{"formula": "amorphous InGaZnO4 (a-InGaZnO4)", "case": "In atom (bonded to 5 O; 3.62 Å from the defect) at interstitial H (charge +1; as a hydroxyl; nearest metals In at 2.5 Å, In at 2.7 Å, In at 2.7 Å, Ga at 2.7 Å and Ga at 2.8 Å)", "xc": "LAK on r2SCAN geometries", "remark": "such values missed their lab check, which had only other elements; a learned potential made the glass", "¹¹⁵In C_Q [MHz]": 203}
{"formula": "a-InGaZnO (In:Ga:Zn = 10:1:1)", "case": "In atom (neighbours O at 2.08, 2.10, 2.19, 2.19 and 2.20 Å; nearest metal Ga at 3.08 Å; 1.92 Å from the defect) at an O vacancy (charge +2; the missing O was bonded to 3 In; nearest metals In at 1.9 Å, In at 2.2 Å, In at 2.6 Å, In at 3.5 Å and In at 3.7 Å)", "xc": "HSE06 on r2SCAN geometries", "remark": "such values missed their lab check, which had only other elements; a learned potential made the glass; the structure isn't a minimum in HSE06; includes a lasting rearrangement of the glass", "¹¹⁵In C_Q [MHz]": -306, "quadrupolar asymmetry": 0.60}
{"formula": "amorphous In-Ga oxide (In:Ga = 1:1)", "case": "In atom (bonded to 5 O at 2.02 to 2.49 Å), defect-free, quenched sample 3", "xc": "HSE06 on r2SCAN geometries", "remark": "such values missed their lab check, which had only other elements; a learned potential made the glass", "¹¹⁵In C_Q [MHz]": 325}
{"formula": "a-InGaZnO (In:Ga:Zn = 4:1:1)", "case": "In atom (bonded to 5 O; 3.92 Å from the defect) at an O vacancy (charge +2; the missing O was bonded to 2 In and 1 Ga; nearest metals In at 2.1 Å, In at 2.2 Å, Ga at 2.2 Å, In at 3.2 Å and In at 3.9 Å)", "xc": "DFT-r2SCAN", "remark": "such values missed their lab check, which had only other elements; a learned potential made the glass", "¹¹⁵In C_Q [MHz]": 247, "quadrupolar asymmetry": 0.60}
{"formula": "amorphous ternary oxide containing indium and zinc in a mole ratio of 1 to 1", "case": "In atom (bonded to 6 O; to 5 O without the defect; 2.78 Å from the defect) at an O vacancy holding two H (charge +2; as one H on metal and a hydroxyl; the missing O was bonded to 4 In; nearest metals In at 2.0 Å, In at 2.1 Å, In at 2.4 Å, In at 2.6 Å and In at 3.5 Å)", "xc": "HSE06 on r2SCAN geometries", "remark": "such values missed their lab check, which had only other elements; a learned potential made the glass", "¹¹⁵In C_Q [MHz]": 304}
{"formula": "amorphous In-Ga-Zn oxide (In:Ga:Zn = 3:1:1)", "case": "In atom (bonded to 6 O; 3.52 Å from the defect) at interstitial H (charge -1; as a hydroxyl; nearest metals In at 2.5 Å, Zn at 2.7 Å, In at 2.7 Å, In at 2.8 Å and Zn at 3.1 Å)", "xc": "HSE06 on r2SCAN geometries", "remark": "such values missed their lab check, which had only other elements; a learned potential made the glass; it may ionize in a larger cell; metals trap two of the electrons, and in HSE06 such forms are almost never as stable as charge +1", "¹¹⁵In C_Q [MHz]": 180}
{"formula": "a-InGaZnO (In:Ga:Zn = 1:3:2)", "case": "In atom (bonded to 5 O at 2.05 to 2.25 Å), quenched, defect-free, sample ID 3", "xc": "HSE06 on r2SCAN geometries", "remark": "such values missed their lab check, which had only other elements; a learned potential made the glass", "¹¹⁵In C_Q [MHz]": -243}
{"formula": "amorphous ternary oxide containing indium and gallium in a mole ratio of 3 to 1", "case": "In atom (bonded to 6 O; 2.64 Å from the defect) at interstitial H (charge -1; as a hydroxyl; nearest metals In at 2.6 Å, In at 2.6 Å, In at 3.2 Å, Ga at 3.2 Å and In at 3.3 Å)", "xc": "DFT-r2SCAN", "remark": "such values missed their lab check, which had only other elements; a learned potential made the glass; it may ionize in a larger cell; metals trap two of the electrons, and in HSE06 such forms are almost never as stable as charge +1", "¹¹⁵In C_Q [MHz]": 135, "quadrupolar asymmetry": 0.42}
{"formula": "a-InGaZnO (In:Ga:Zn = 5:1:6)", "case": "In atom (bonded to 6 O; 2.59 Å from the defect) at an O vacancy holding two H (charge +2; as one H on metal and a hydroxyl; the missing O was bonded to 2 In and 1 Ga; nearest metals Ga at 1.7 Å, In at 2.1 Å, Zn at 3.2 Å, In at 3.3 Å and Zn at 3.4 Å)", "xc": "LAK on r2SCAN geometries", "remark": "such values missed their lab check, which had only other elements; a learned potential made the glass", "¹¹⁵In C_Q [MHz]": -173}
{"formula": "amorphous In-Zn oxide (In:Zn = 5:1)", "case": "In atom (bonded to 5 O at 2.07 to 2.30 Å), defect-free, quenched sample 2", "xc": "HSE06 on r2SCAN geometries", "remark": "such values missed their lab check, which had only other elements; a learned potential made the glass", "¹¹⁵In C_Q [MHz]": -232}
{"formula": "a-InGaZnO (In:Ga:Zn = 2:2:1)", "case": "In atom (bonded to 5 O; 3.19 Å from the defect) at interstitial H (charge -1; as a hydroxyl; nearest metals In at 2.5 Å, In at 2.7 Å, Ga at 2.8 Å, In at 2.8 Å and In at 2.9 Å)", "xc": "HSE06 on r2SCAN geometries", "remark": "such values missed their lab check, which had only other elements; a learned potential made the glass; metals trap two of the electrons, and in HSE06 such forms are almost never as stable as charge +1", "¹¹⁵In C_Q [MHz]": -74}
{"formula": "a-InGaZnO (In:Ga:Zn = 1:1:2)", "case": "In atom (bonded to 6 O; 2.46 Å from the defect) at interstitial H (charge +1; as a hydroxyl; nearest metals In at 2.5 Å, Zn at 2.5 Å, Zn at 2.5 Å, Ga at 2.9 Å and In at 3.2 Å)", "xc": "LAK on r2SCAN geometries", "remark": "such values missed their lab check, which had only other elements; a learned potential made the glass", "¹¹⁵In C_Q [MHz]": 256}
{"formula": "amorphous In2O3 (a-In2O3)", "case": "In atom (bonded to 5 O at 2.10 to 2.20 Å), quenched, defect-free, sample ID 1", "xc": "HSE06 on r2SCAN geometries", "remark": "such values missed their lab check, which had only other elements; a learned potential made the glass", "¹¹⁵In C_Q [MHz]": 177}
{"formula": "a-InGaZnO (In:Ga:Zn = 4:2:3)", "case": "In atom (bonded to 6 O; 3.13 Å from the defect) at interstitial H (charge -1; as H on metal; nearest metals Zn at 1.6 Å, In at 2.1 Å, In at 2.9 Å, In at 3.0 Å and In at 3.1 Å)", "xc": "LAK on r2SCAN geometries", "remark": "such values missed their lab check, which had only other elements; a learned potential made the glass; usually not the lowest form at this charge", "¹¹⁵In C_Q [MHz]": 141}
{"formula": "amorphous ternary oxide containing indium and zinc in a mole ratio of 1 to 2", "case": "In atom (bonded to 6 O; 3.75 Å from the defect) at an O vacancy holding one H (charge -1; as H on metal; the missing O was bonded to 4 In; nearest metals In at 1.9 Å, In at 2.2 Å, In at 2.3 Å, In at 2.7 Å and Zn at 2.9 Å)", "xc": "HSE06 on r2SCAN geometries", "remark": "such values missed their lab check, which had only other elements; a learned potential made the glass; it may ionize in a larger cell; metals trap two of the electrons, and in HSE06 such forms are almost never as stable as charge +1", "¹¹⁵In C_Q [MHz]": -93}
{"formula": "a-InGaZnO (In:Ga:Zn = 2:1:1)", "case": "In atom (bonded to 6 O; 2.96 Å from the defect) at interstitial H (charge +1; as a hydroxyl; nearest metals Ga at 2.3 Å, In at 2.4 Å, Ga at 2.5 Å, Ga at 2.8 Å and In at 3.0 Å)", "xc": "LAK on r2SCAN geometries", "remark": "such values missed their lab check, which had only other elements; a learned potential made the glass", "¹¹⁵In C_Q [MHz]": -84}